Simulation summary

crystal  system  method  remark  work function of the bare surface [eV]
bare Al(111)  ordered monolayer of the amine C12H27N (R-NH2 → RNH2*, R = dodecyl), 4.15 molecules per nm², 2 per cell  BEEF-vdW on rev-vdW-DF2 geometries  not checked against measurements  4.27